Relaxed structures from a DFT study of Ge on In's site at the P core of the 90° Shockley partial in InP (F-43m)

They can include metastable forms and reference structures, such as a clean host or a free molecule. Learned potentials proposed many of the starting structures, and made any amorphous part.

The defect in the dipole's cell (GeIn287P288, charge +1), relaxed in r2SCAN:
576
Lattice="20.4103 -20.5032 0.021 22.9027 20.5032 -0.0398 0 0 16.707" pbc="T T T"
P 11.42 -10.669 0.021
In 28.268 -9.834 0.005
P 28.302 -7.277 0.009
In 8.952 -6.367 0.016
In 30.68 -6.42 -0.002
P 30.79 -3.866 0.02
P 37.69 -3.929 -0.001
P 8.852 -3.812 0.014
In 3.963 -2.981 0.005
In 18.929 -2.982 -0.002
In 26.097 -2.957 -0.003
P 19.362 -0.449 -0.007
In 1.107 0.425 0.001
In 8.183 0.404 0.034
P 36.878 2.937 -0.011
P 22.07 2.992 -0.009
In 17.376 3.902 -0.004
In 24.486 3.867 -0.012
P 17.44 6.447 0.007
P 24.599 6.421 -0.005
P 31.886 6.351 0.035
In 19.832 7.283 -0.003
In 27.021 7.263 -0.001
In 34.308 7.251 -0.009
P 19.84 9.834 0.006
P 27.054 9.823 -0.006
In 15.035 10.628 0.025
In 22.237 10.693 -0.009
In 29.474 10.683 0.007
P 29.44 13.245 -0.015
P 22.177 13.251 -0.014
In 17.364 14.026 -0.016
In 24.585 14.103 -0.021
In 19.639 17.494 -0.033
P 3.53 -0.443 0.064
In 31.867 3.771 0.106
P 14.961 13.178 0.061
In 14.543 0.599 0.196
In 33.192 -3.079 0.297
P 33.931 -0.613 0.898
In 12.053 0.597 1.463
P 36.003 -0.626 1.739
P 12.755 -3.716 1.928
In 12.677 -6.295 2.03
P 30.053 -0.503 2.005
In 25.385 0.447 1.993
In 40.847 0.449 2.036
P 11.424 3.043 2.012
In 6.752 3.889 2.031
In 13.78 3.958 2.042
In 9.059 7.272 2.031
In 23.224 17.508 2.047
P 22.837 20.054 2.043
P 17.623 -17.506 2.086
In 20.035 -16.648 2.093
P 19.911 -14.094 2.091
P 27.078 -14.065 2.067
In 15.034 -13.262 2.096
In 22.318 -13.243 2.09
P 15.041 -10.683 2.092
P 22.285 -10.685 2.088
P 29.446 -10.686 2.081
In 31.85 -9.898 2.085
In 10.218 -9.762 2.114
In 17.469 -9.82 2.092
In 24.681 -9.825 2.091
P 31.836 -7.357 2.067
P 17.53 -7.253 2.096
P 24.725 -7.269 2.086
P 10.235 -7.176 2.102
In 19.958 -6.403 2.086
In 27.118 -6.421 2.095
P 27.229 -3.865 2.078
P 5.22 -3.819 2.105
P 20.103 -3.843 2.095
In 36.518 -3.136 2.103
In 22.524 -2.968 2.08
In 29.62 -3.038 2.105
In 7.645 -2.917 2.14
In 15.28 -2.922 2.06
P 15.904 -0.433 2.12
P 22.948 -0.428 2.057
In 4.781 0.426 2.13
In 18.277 0.428 2.109
P 4.388 2.973 2.07
P 18.505 2.986 2.085
P 25.71 2.991 2.061
In 35.549 3.725 2.077
In 28.166 3.817 2.067
In 20.897 3.856 2.085
P 35.511 6.32 2.067
P 21.003 6.413 2.088
P 28.247 6.384 2.079
P 13.828 6.499 2.072
In 30.68 7.236 2.128
In 16.239 7.268 2.091
In 23.404 7.28 2.086
P 16.234 9.816 2.112
P 23.434 9.839 2.084
P 30.709 9.817 2.094
In 18.628 10.665 2.091
In 25.847 10.694 2.082
P 18.56 13.218 2.085
P 25.807 13.256 2.073
In 20.955 14.084 2.071
In 28.226 14.124 2.077
P 20.833 16.641 2.056
In 34.217 -6.538 2.217
P 33.036 2.884 2.248
P 7.235 -0.378 2.252
P 34.169 -4.002 2.412
In 32.353 0.421 2.649
P 12.318 -0.415 3.854
In 28.831 0.429 4.038
In 37.09 0.433 3.99
In 11.644 -2.883 4.087
P 26.449 -0.44 4.131
P 39.564 -0.437 4.053
In 1.132 0.43 4.149
P 14.914 2.992 4.12
P 36.851 2.973 4.147
P 7.873 3.103 4.141
In 39.292 3.842 4.128
In 10.263 3.935 4.111
P 10.254 6.479 4.12
P 24.433 16.645 4.141
In 19.639 17.528 4.132
P 21.225 -17.522 4.179
In 23.626 -16.665 4.182
P 16.277 -14.102 4.178
P 23.503 -14.11 4.178
In 25.896 -13.259 4.172
In 18.698 -13.245 4.178
P 11.426 -10.677 4.194
P 18.678 -10.685 4.177
P 25.85 -10.704 4.175
In 28.243 -9.88 4.17
In 13.84 -9.763 4.171
In 21.09 -9.832 4.176
P 21.146 -7.273 4.175
P 28.253 -7.337 4.176
P 13.871 -7.18 4.151
In 30.66 -6.595 4.188
In 16.323 -6.361 4.183
In 23.546 -6.402 4.173
In 9.032 -6.237 4.193
P 30.649 -4.073 4.168
P 37.703 -3.902 4.203
P 16.436 -3.798 4.19
P 23.689 -3.847 4.168
P 9.066 -3.631 4.198
In 3.936 -2.994 4.183
In 18.903 -2.964 4.179
In 26.089 -2.983 4.163
P 3.534 -0.451 4.173
P 19.364 -0.433 4.235
In 14.71 0.414 4.193
In 21.792 0.436 4.178
P 29.361 2.944 4.182
P 22.089 2.987 4.165
In 17.306 3.837 4.162
In 24.505 3.856 4.155
P 17.399 6.399 4.181
P 24.618 6.418 4.164
P 31.883 6.352 4.242
In 34.314 7.24 4.162
In 12.646 7.295 4.168
In 19.797 7.253 4.173
In 27.039 7.273 4.166
P 12.632 9.839 4.175
P 19.817 9.811 4.177
P 27.082 9.843 4.164
In 15.044 10.616 4.212
In 22.216 10.678 4.17
In 29.504 10.73 4.174
P 22.156 13.235 4.163
P 29.51 13.311 4.158
In 17.384 14.046 4.189
In 24.565 14.089 4.157
In 31.853 3.776 4.33
P 15.012 13.156 4.264
In 8.358 0.583 4.381
In 32.932 -3.118 4.486
P 32.256 -0.635 5.126
In 10.843 0.588 5.653
P 30.179 -0.635 5.949
P 36.125 -0.498 6.134
In 40.82 0.434 6.145
In 29.581 -3.125 6.233
In 25.359 0.461 6.247
P 11.43 3.04 6.175
In 20.887 3.842 6.247
In 28.133 3.845 6.249
In 13.814 3.874 6.226
P 13.822 6.438 6.249
In 9.06 7.268 6.219
In 23.402 7.267 6.249
P 25.798 13.238 6.24
In 28.215 14.102 6.238
P 20.828 16.652 6.225
In 23.22 17.52 6.227
P 22.847 20.07 6.192
P 17.599 -17.517 6.26
In 20.019 -16.662 6.265
P 19.901 -14.104 6.269
P 27.078 -14.071 6.273
In 22.309 -13.253 6.267
In 15.076 -13.217 6.268
P 15.058 -10.652 6.256
P 22.276 -10.693 6.268
P 29.447 -10.686 6.258
In 31.845 -9.876 6.292
In 10.22 -9.766 6.28
In 17.485 -9.81 6.265
In 24.672 -9.833 6.257
P 17.543 -7.25 6.259
P 24.712 -7.278 6.265
P 31.835 -7.334 6.328
P 10.235 -7.179 6.278
In 19.968 -6.402 6.268
In 27.107 -6.449 6.259
In 12.676 -6.298 6.262
P 27.193 -3.897 6.263
P 5.2 -3.848 6.262
P 20.111 -3.847 6.257
P 12.743 -3.713 6.268
In 22.531 -2.976 6.26
In 36.51 -3.042 6.273
In 7.612 -2.924 6.263
In 15.248 -2.907 6.299
P 6.99 -0.435 6.315
P 22.957 -0.439 6.264
In 4.621 0.419 6.296
In 18.118 0.434 6.306
P 4.379 2.978 6.256
P 18.482 2.981 6.252
P 25.692 3.002 6.255
In 6.753 3.88 6.257
In 35.642 3.85 6.277
P 20.998 6.403 6.255
P 28.237 6.405 6.264
P 35.56 6.408 6.253
In 16.223 7.251 6.273
In 30.666 7.265 6.307
P 16.229 9.804 6.303
P 23.431 9.827 6.253
P 30.704 9.837 6.27
In 18.626 10.651 6.268
In 25.845 10.679 6.25
P 18.567 13.204 6.277
In 20.955 14.093 6.252
In 34.228 -6.526 6.369
P 15.657 -0.369 6.414
P 33.222 2.944 6.429
P 34.194 -3.983 6.48
In 33.849 0.473 6.813
P 10.572 -0.436 8.029
In 29.134 0.413 8.203
In 37.365 0.409 8.166
In 25.891 -13.209 8.344
P 25.869 -10.657 8.348
In 28.268 -9.833 8.336
P 13.9 -7.227 8.328
In 16.34 -6.391 8.35
P 16.485 -3.837 8.344
In 18.929 -2.982 8.35
In 26.101 -2.955 8.34
In 11.27 -2.904 8.259
P 39.746 -0.454 8.279
P 19.363 -0.449 8.343
P 26.644 -0.433 8.264
In 21.764 0.444 8.327
P 36.88 2.939 8.344
P 7.932 2.983 8.323
P 22.07 2.992 8.341
P 29.396 2.955 8.319
P 14.999 3.114 8.332
In 10.292 3.892 8.274
In 17.376 3.902 8.346
In 24.486 3.867 8.338
In 39.296 3.857 8.323
P 10.253 6.444 8.3
P 24.599 6.421 8.346
In 12.644 7.274 8.339
In 19.832 7.283 8.347
In 34.309 7.253 8.346
P 27.054 9.823 8.346
In 22.237 10.693 8.342
P 29.44 13.245 8.337
P 22.177 13.25 8.336
In 24.585 14.103 8.33
P 24.453 16.659 8.314
In 19.637 17.493 8.322
P 21.216 -17.522 8.356
In 23.614 -16.662 8.36
P 16.283 -14.088 8.361
P 23.508 -14.101 8.356
In 18.705 -13.234 8.361
P 11.42 -10.668 8.375
P 18.682 -10.672 8.359
In 13.846 -9.797 8.352
In 21.097 -9.82 8.358
P 21.163 -7.259 8.365
P 28.302 -7.275 8.351
In 8.952 -6.367 8.368
In 23.575 -6.397 8.368
In 30.681 -6.419 8.404
P 30.793 -3.866 8.357
P 37.686 -3.927 8.353
P 8.851 -3.812 8.367
P 23.702 -3.836 8.355
In 3.963 -2.981 8.359
P 3.53 -0.443 8.419
In 1.107 0.426 8.354
In 8.183 0.404 8.388
P 17.44 6.446 8.355
P 31.885 6.355 8.393
In 27.021 7.262 8.352
P 12.626 9.833 8.368
P 19.84 9.834 8.354
In 15.034 10.631 8.394
In 29.474 10.683 8.36
In 17.362 14.028 8.364
In 14.542 0.599 8.546
In 31.868 3.777 8.467
P 14.958 13.182 8.467
In 33.194 -3.073 8.627
P 33.936 -0.612 9.246
In 12.053 0.595 9.816
P 36.006 -0.623 10.093
P 12.754 -3.717 10.281
In 25.38 0.451 10.343
P 17.626 -17.504 10.441
In 20.039 -16.645 10.447
P 19.917 -14.09 10.446
P 27.08 -14.059 10.419
In 22.324 -13.238 10.444
P 15.04 -10.684 10.446
P 22.297 -10.678 10.444
P 29.442 -10.686 10.422
In 17.467 -9.82 10.448
In 24.695 -9.819 10.442
In 19.952 -6.401 10.447
In 27.165 -6.407 10.438
In 12.675 -6.296 10.383
P 27.227 -3.858 10.438
In 29.626 -3.085 10.444
In 22.519 -2.962 10.433
In 15.279 -2.924 10.411
P 30.059 -0.542 10.374
P 22.943 -0.424 10.411
In 40.85 0.451 10.39
P 4.39 2.977 10.423
P 11.425 3.041 10.365
P 18.505 2.985 10.435
P 25.707 2.994 10.415
In 35.547 3.721 10.432
In 28.162 3.818 10.426
In 6.753 3.893 10.385
In 13.785 3.944 10.398
In 20.897 3.856 10.435
P 35.509 6.317 10.421
P 21.005 6.412 10.438
P 28.245 6.385 10.435
P 13.84 6.482 10.432
In 9.062 7.267 10.382
In 16.248 7.26 10.446
In 23.405 7.281 10.437
P 23.436 9.84 10.434
P 30.708 9.818 10.448
In 18.64 10.66 10.446
In 25.849 10.696 10.434
P 18.579 13.213 10.446
P 25.809 13.257 10.423
In 20.969 14.086 10.427
In 28.228 14.125 10.429
P 20.836 16.642 10.409
In 23.226 17.512 10.402
P 22.84 20.058 10.4
In 15.033 -13.264 10.45
In 31.833 -9.889 10.484
In 10.217 -9.762 10.469
P 17.525 -7.253 10.453
P 24.769 -7.263 10.462
P 10.233 -7.177 10.455
P 5.221 -3.818 10.459
P 20.1 -3.84 10.45
In 36.522 -3.13 10.457
In 7.646 -2.916 10.493
P 15.903 -0.436 10.469
In 4.782 0.429 10.484
In 18.276 0.428 10.459
In 30.677 7.238 10.484
P 16.247 9.807 10.466
P 31.756 -7.302 10.6
In 34.201 -6.522 10.613
P 7.235 -0.377 10.606
P 33.034 2.873 10.604
P 34.163 -3.991 10.755
In 32.357 0.404 11
P 12.318 -0.417 12.207
In 37.091 0.432 12.343
In 11.644 -2.884 12.441
P 39.565 -0.437 12.407
In 28.826 0.416 12.387
P 21.235 -17.511 12.533
In 23.636 -16.65 12.536
P 16.279 -14.102 12.532
P 23.521 -14.09 12.532
In 18.7 -13.243 12.531
In 25.917 -13.23 12.526
P 11.423 -10.681 12.547
P 18.682 -10.683 12.53
P 25.89 -10.662 12.529
In 28.298 -9.865 12.525
In 13.837 -9.765 12.525
In 21.095 -9.828 12.53
P 21.154 -7.269 12.529
P 28.425 -7.275 12.532
P 13.865 -7.181 12.504
Ge 30.66 -6.547 12.546
In 16.315 -6.361 12.536
In 23.554 -6.397 12.526
In 9.031 -6.237 12.546
P 30.65 -4.206 12.535
P 16.432 -3.797 12.543
P 23.684 -3.842 12.521
In 3.938 -2.992 12.537
In 18.897 -2.961 12.532
In 26.078 -2.973 12.517
P 3.536 -0.448 12.527
P 26.439 -0.435 12.483
In 1.136 0.439 12.503
In 14.713 0.404 12.546
In 21.787 0.441 12.53
P 29.358 2.932 12.536
P 14.92 2.979 12.473
P 22.085 2.991 12.519
P 36.852 2.972 12.5
P 7.874 3.105 12.494
In 17.31 3.83 12.516
In 39.293 3.843 12.482
In 10.265 3.932 12.464
In 24.501 3.859 12.508
P 17.408 6.39 12.533
P 24.616 6.42 12.518
P 10.255 6.479 12.473
In 19.804 7.249 12.526
In 34.311 7.236 12.516
In 12.653 7.275 12.522
In 27.036 7.278 12.519
P 12.651 9.822 12.528
P 19.828 9.806 12.53
P 27.081 9.846 12.518
In 22.224 10.677 12.524
In 29.503 10.731 12.528
P 22.169 13.235 12.516
P 29.509 13.312 12.511
In 17.402 14.046 12.541
In 24.575 14.092 12.51
P 24.436 16.647 12.494
In 19.642 17.529 12.485
P 37.704 -3.903 12.556
P 9.065 -3.631 12.552
P 19.36 -0.43 12.588
P 31.88 6.346 12.596
In 15.064 10.604 12.565
P 15.03 13.146 12.616
In 8.358 0.585 12.734
In 31.848 3.769 12.682
In 32.943 -3.162 12.843
P 32.249 -0.687 13.464
In 10.843 0.586 14.006
P 30.168 -0.686 14.282
P 31.759 -7.283 14.508
P 36.124 -0.504 14.485
In 40.821 0.435 14.499
P 11.43 3.038 14.529
P 22.849 20.074 14.543
P 17.603 -17.516 14.613
In 20.023 -16.658 14.619
P 19.906 -14.1 14.622
P 27.079 -14.065 14.628
In 15.072 -13.222 14.62
In 22.315 -13.248 14.621
P 15.056 -10.656 14.609
P 22.288 -10.687 14.618
P 29.444 -10.688 14.625
In 31.83 -9.87 14.601
In 10.219 -9.767 14.634
In 17.482 -9.811 14.616
In 24.685 -9.829 14.614
P 17.537 -7.251 14.61
P 24.754 -7.274 14.597
P 10.233 -7.18 14.632
In 19.961 -6.401 14.615
In 27.152 -6.437 14.623
In 12.674 -6.298 14.617
P 27.185 -3.893 14.613
P 5.201 -3.847 14.615
P 20.106 -3.845 14.609
P 12.742 -3.714 14.623
In 29.58 -3.169 14.611
In 22.524 -2.97 14.613
In 36.518 -3.046 14.629
In 7.613 -2.923 14.617
P 22.95 -0.435 14.616
In 4.622 0.423 14.649
In 25.351 0.465 14.602
P 4.38 2.982 14.61
P 18.482 2.98 14.61
P 25.688 3.005 14.608
In 20.887 3.842 14.604
In 28.128 3.849 14.597
In 35.634 3.838 14.629
In 6.754 3.884 14.61
In 13.819 3.858 14.578
P 13.834 6.42 14.595
P 20.999 6.402 14.613
P 28.235 6.407 14.615
P 35.556 6.398 14.606
In 16.232 7.241 14.624
In 9.064 7.26 14.575
In 23.403 7.267 14.605
P 23.433 9.827 14.609
P 30.703 9.836 14.623
In 18.638 10.646 14.62
In 25.846 10.68 14.606
P 18.587 13.199 14.621
P 25.8 13.24 14.597
In 20.97 14.094 14.603
In 28.217 14.103 14.594
P 20.832 16.653 14.578
In 23.223 17.523 14.579
In 34.214 -6.517 14.682
In 15.247 -2.908 14.655
P 6.99 -0.434 14.668
In 18.117 0.434 14.663
In 30.665 7.263 14.66
P 16.243 9.793 14.654
P 34.196 -3.986 14.849
P 15.657 -0.37 14.771
P 33.214 2.918 14.776
In 33.84 0.443 15.161
P 10.573 -0.435 16.383
In 29.123 0.415 16.54
In 37.36 0.407 16.521
In 11.27 -2.903 16.614
P 39.743 -0.454 16.63
P 26.638 -0.435 16.612
In 10.292 3.891 16.628
P 21.216 -17.523 16.709
In 23.614 -16.662 16.715
P 16.282 -14.089 16.713
P 23.508 -14.101 16.71
In 18.704 -13.235 16.712
In 25.89 -13.209 16.703
P 18.681 -10.673 16.709
P 25.868 -10.657 16.706
In 13.846 -9.798 16.704
In 21.096 -9.821 16.707
P 21.161 -7.259 16.701
P 13.899 -7.228 16.681
In 16.339 -6.391 16.703
In 23.573 -6.399 16.695
P 16.485 -3.837 16.7
P 23.698 -3.838 16.7
In 21.763 0.444 16.685
P 7.931 2.982 16.675
P 29.394 2.957 16.657
P 14.999 3.114 16.69
In 39.294 3.856 16.675
P 10.253 6.443 16.656
In 12.644 7.273 16.667
P 12.627 9.831 16.667
P 24.453 16.659 16.667
